Calculated properties

| compound | symmetry | system | theory | remark | result |
|---|---|---|---|---|---|
| free pair of neutral nitrogen and krypton atoms | - | classical trajectories on the repulsive branch of the lowest potential curve found, at the stated c.m. energy | scalar-relativistic MP2 | not checked against measurements; less sure, as one determinant describes the pair poorly | diffusion cross section at 1000 eV 0.688 Å²; diffusion cross section at 3000 eV 0.300 Å² |
| copper (Cu) | Fm-3m | Ru_Cu–P_Cu defect pair, 108-site supercell, pair separation 2.33 Å, lattice-site separation 2.53 Å, 4 common host neighbors | PBEsol on rescaled r²SCAN geometries | the same calculation in r2SCAN missed its lab check on indium's pairs in Cu and Ag | E$_b$ (positive if bound) 0.374 eV |
| interstitial O at the coincidence interface of Al-terminated θ-CuAl2(001) with Ti(0001) | - | area per solute 1.08 nm², surface cell ratio 3:15, relative rotation 15°, residual Ti strain 0.1% / -3.6% | RPBE | not checked against measurements; an idealized interface, with no sites tried inside the Ti; the partner has distorted; the interface was relaxed in a higher electronic state | most negative segregation energy from an interstitial site in bulk CuAl$_2$ (negative if segregation is favoured) -1.21 eV |
| a-Ga-Zn-O (cation ratio Ga:Zn = 1:1) | - | O atom (bonded to 1 Ga and 2 Zn; 3.74 Å from the defect) at interstitial H (charge -1; as a hydroxyl; nearest metals Ga at 2.4 Å, Zn at 2.4 Å, Ga at 2.7 Å, Ga at 2.8 Å and Ga at 2.8 Å) | r2SCAN | not checked against measurements; a learned potential made the glass; metals trap two of the electrons, and in HSE06 such forms are almost never as stable as charge +1; includes a lasting rearrangement of the glass; without the cell's charged background, about 0.2 eV higher per unit of positive charge; with the core hole its sign may differ | initial-state contribution to the O 1s binding energy shift from the average over O atoms in the defect-free film -0.49 eV; O 1s binding energy shift in the initial-state approximation, relative to the same atom without the defect 0.05 eV |
| clean (100)-oriented TiN surface | - | bis(cyclopentadienyl)ruthenium adsorbed on a full inhibitor layer of butanethiol (bound by BuSH → C4H9S* + ½ H2; 5.6 per nm²), less one molecule per cell,, 1.78 nm² surface unit cell | r²SCAN+rVV10 | not checked against measurements; the reference layer relaxed to a lower form | molecular ΔE$_{ads}$ (negative for binding) -0.54 eV |
| NH$_2$/NH-terminated amorphous Si$_3$N$_4$ after structural rearrangement | - | recoil ejection of Si from the surface, single recoil event of 19.35 eV, Si knocked outward at 0° to the surface normal, starting 3.29 Å below the highest atom, 4 Si-N bonds to the substrate, 1.16 nm² supercell at 0 K | r²SCAN molecular dynamics | a learned potential made the glass | normal kinetic energy of the Si atom at 46.57 fs 3.13 eV; normal kinetic energy of the Si atom at 58.57 fs 1.99 eV; normal kinetic energy of the Si atom at 73.53 fs 1.49 eV; normal kinetic energy of the Si atom at 89.9 fs 1.31 eV |
| ordered PbZr$_{0.5}$Ti$_{0.5}$O$_3$ | R3m | Sb$_\text{Pb}$ center, Wyckoff 3a site with 9 O neighbours, mean distance 2.77 Å, chemical potentials set to the elemental phases | rev-vdW-DF2 with HSE06 band edges | not checked against measurements | defect formation energy with E$_F$ halfway between the VBM and CBM 0.37 eV; energetically most favorable charge state, Fermi level halfway between VBM and CBM 1 e |
| inverse perovskite Ca₃TlN | - | r2SCAN structure | HSE06 + Boltzmann transport with a constant mean free path | the same calculation in r2SCAN missed its lab check; the mean Hall coefficient's sign depends on the scattering that is assumed | ordinary R$_H$ (295 K, B → 0) -0.302 ×10⁻¹⁰ m³/C |
| H-covered Si0.25Ge0.75(001)-2×1 | - | reaction H* + H* → H2(g) (recombinative desorption) at the two atoms of one dimer (Si-H and Si-H), 2.51 nm² cell | r²SCAN+rVV10 | this method missed its lab check on barriers; one random arrangement of the alloy | activation energy E$_a$ 2.64 eV; activation energy of the reverse reaction starting from the adsorbed products 0.52 eV |
| Mn substituting for Mo at the (112)[1-10] symmetric tilt grain boundary in C11b MoSi2 | - | 4.89 solute atoms per nm² | LDA + Landauer transport | the same calculation in r2SCAN missed its lab check on pure metals' clean boundaries; the functionals differ widely on the added resistance; what a magnetic solute adds depends strongly on the functional; the functionals differ on the solute's moment; may not be converged; sensitive to the cell, as the crystal has few channels; its magnetic state is unsure | change in specific resistance relative to the clean grain boundary 13.2 fΩ m²; specific resistance 26.9 fΩ m²; ⟨R⟩, average electron reflection probability 79.6 %; conductance per area from the Landauer formula 0.02960 ×10¹⁵ S/m² |
| LaF(g) + e⁻ → La(g) + F⁻(g) | - | - | ωB97M-V//ωB97X-D3(BJ) | not checked against measurements; includes a large, rough spin-orbit shift; spin-contaminated; an atom's spin-orbit lowering may be too small | thermochemical threshold at 0 K 3.33 eV |
| Zr vacancy on the Si/Zr-terminated (001) surface of CrB-type ZrSi | - | non-reconstructed surface | RPBE | the same calculation in r2SCAN missed its lab check on pure metals' adatoms; a lower path may exist; uses lower magnetic states in which it wasn't relaxed; this ideal face wouldn't be stable in equilibrium | barrier height for migration crosswise to [100] 3.64 eV; diffusion activation energy normal to [100], including the defect formation energy, for the stoichiometric crystal at 300 °C 4.20 eV |
| InGaZnO$_4$ (amorphous, low density, 5.53 g/cm³) | - | O atom (bonded to 1 In, 1 Ga and 2 Zn; to 2 In, 1 Ga and 1 Zn without the defect; 2.78 Å from the defect) at an O vacancy (charge +2; the missing O was bonded to 2 In and 2 Zn; nearest metals In at 2.0 Å, Zn at 2.5 Å, In at 2.6 Å, Zn at 3.1 Å and Zn at 3.3 Å) | r2SCAN | such values missed their lab check; a learned potential made the glass; includes a lasting rearrangement of the glass | electric quadrupole coupling constant C_Q of the O-17 nucleus 3.33 MHz; quadrupolar asymmetry 0.39 |
| 1L-PtSe$_2$ on polar 1L-CuInP$_2$Se$_6$ | - | √3×√3 on 1×1 cells, rotated by 30°, the polar layer strained to fit, as the polar layer's dipole switches from away from PtSe2 to toward it | rev-vdW-DF2 with spin-orbit coupling | not checked against measurements | change in the valence band discontinuity ΔE$_v$ (PtSe$_2$ minus polar layer) -0.254 eV; change in the site-averaged electrostatic potential difference (PtSe$_2$ minus polar layer) 0.231 V |
| O⁻ formation from gaseous BOF by electron-induced ion-pair dissociation, leaving BF⁺ | - | - | B2GP-PLYP-D3(BJ)//ωB97X-D3(BJ) | not checked against measurements | thermochemical threshold at 0 K 16.96 eV |
| gas-phase oxidative addition Pt(acac)2 + NH3 → PtH(acac)2(NH2) | - | acac: acetylacetonate | PW6B95-D3(BJ)//ωB97X-D3(BJ) | the same calculation in ωB97M-V missed its lab check on transition metals' reaction enthalpies; a species has a lower, rearranged form | enthalpy of reaction at 298 K 104.0 kJ mol⁻¹ |
| a-In-Zn-O (cation ratio In:Zn = 1:1) | - | O atom (neighbours Zn at 2.04 Å (which has 4 O), In at 2.15 Å (6 O), In at 2.18 Å (6 O), In at 2.41 Å (6 O)), undefected host, quenched structure no. 4, broadening width 1 eV, energies corrected to reproduce the experimental peak in ZnO | LAK with a full core hole on r²SCAN geometries | not checked against measurements; a learned potential made the glass | O K-edge σ$_{abs}$ at peak 1 of 2 1.15 Mb; peak absorption cross section at the oxygen K edge (2nd peak out of 2) 0.61 Mb |
| indium phosphide (InP) | - | Ge$_\text{In}$ center, defects of charge +1, ignoring scattering from mobile carriers | HSE06 (partly with r²SCAN force constants) + T-matrix and Boltzmann transport | the same calculation in r2SCAN missed its lab check on dopants that give free carriers; the defect's scattering is probably a little low | κ$_L$ at 300 K with 1 × 10¹⁷ defects/cm³ 71.6 W/m·K; phononic thermal conductivity at 300 K with 1 × 10¹⁸ defects per cubic centimeter 70.9 W/m·K; lattice thermal conductivity κ$_l$ (300 K, 1e19 defects/cm³) 64.8 W/m·K; lattice contribution to the thermal conductivity at 300 K with 1 × 10²⁰ defects per cm³ 41.2 W/m·K; phonon heat conductivity for 1 × 10²¹ defects per cubic centimeter at 300 K 17.9 W/m·K |
| beta-Ga2O3 | C2/m | N on O's site next to N on O's site, charge +1, spin 1/2, on the O site with 3 Ga at a mean 1.87 Å and the O site with 3 Ga at a mean 1.87 Å, about C2h symmetry | r²SCAN on HSE06 geometries | this charge is never the stable one | integrated spin density summed over all Ga sites 0.09 electrons; integrated spin density summed over all N sites 0.74 electrons; integrated spin density summed over all O sites 0.17 electrons |
| L12 TaRh$_3$ | - | (001) surface orientation, [100] transport direction, no grain boundaries, purely diffuse surface scattering | r²SCAN + a Boltzmann size-effect model | not checked against measurements; its bulk resistivity comes from a calculation that missed its lab check | line resistivity at 295 K (5 nm CD, aspect ratio 1) 27.4 μΩ-cm; line resistivity at 295 K (10 nm CD, aspect ratio 1) 17.9 μΩ-cm; line resistivity at 295 K (20 nm CD, aspect ratio 1) 13.0 μΩ-cm |
| a-In-Ga-O (cation ratio In:Ga = 1:1) | - | O atom (of a hydroxyl; neighbours Ga at 1.92 Å (which has 5 O), In at 2.21 Å (4 O), In at 2.65 Å (7 O); H at 1.013 Å; 1.01 Å from the defect) at interstitial H (charge -1; as a hydroxyl; nearest metals Ga at 2.3 Å, In at 2.5 Å, In at 2.7 Å, In at 2.7 Å and In at 2.9 Å) | LAK ΔSCF on r²SCAN geometries | a learned potential made the glass; metals trap two of the electrons, and in HSE06 such forms are almost never as stable as charge +1; without the cell's charged background, about 0.2 eV higher per unit of positive charge | ΔBE(O 1s) relative to the O mean in the defect-free film 0.37 eV |
| gas-phase reaction HfCp2Cl2 → HfCp2Cl + Cl | - | - | a collision-limit estimate on r²SCAN-D4//PBE0-D3(BJ) | not checked against measurements | upper-bound log10 k(p→∞) at 200 °C, with k in s⁻¹ -32.2; upper-bound log10 k(p→∞) at 300 °C, with k in s⁻¹ -23.7; upper-bound log10 k(p→∞) at 400 °C, with k in s⁻¹ -17.7 |
| the gas-phase reaction SiBr2(CH3)2 → SiBr2CH3 + CH3 | - | - | a collision-limit estimate on CCSD(T)//PBE0-D3(BJ) with Lindemann falloff | not checked against measurements | upper bound on the rate constant as log10(k/s⁻¹), 300 °C, 100 Pa N$_2$ -15.9 |
| amorphous mixed oxide of indium, gallium and zinc in the atomic proportions 4:1:1 | - | O atom (bonded to 3 In and 1 Zn; 3.21 Å from the defect) at interstitial H (charge -1; as H on metal; nearest metals Zn at 1.7 Å, In at 2.3 Å, In at 2.4 Å, In at 2.5 Å and In at 3.0 Å) | LAK on r²SCAN geometries | such values missed their lab check; a learned potential made the glass; usually not the lowest form at this charge; includes a lasting rearrangement of the glass | electric quadrupole coupling constant C_Q of the O-17 nucleus 2.15 MHz |